First-principles data

Formula & System & Functional & Remark & Smallest-magnitude principal value of the ²⁷Al hyperfine tensor [MHz] & Principal ²⁷Al hyperfine coupling of second-largest magnitude [MHz] & Largest-magnitude principal component of A(²⁷Al) [MHz] \\
\hline
aluminium nitride & pair made of a Zn atom occupying an Al lattice site and a Zn atom occupying an Al lattice site, charge +1, spin 3/2, about Cs symmetry, nucleus: Al with 4 N at 1.87 to 1.91 Å, 1.91 Å from the atom with the most spin, mean of 2 alike, the higher in isotropic coupling's size of 2 such & hybrid DFT (HSE06) & the isotropic part lacks core polarization & -7.36 & -8.43 & -8.83 \\
corundum (aluminium oxide) & Rh atom occupying an Al lattice site, charge -2, spin 1, about C3 symmetry, nucleus: Al with 6 O at 1.81 to 2.08 Å, 2.75 Å from the atom with the most spin, mean of 3 alike & hybrid DFT (HSE06) & the isotropic part lacks core polarization & -0.75 & -3.04 & -3.15 \\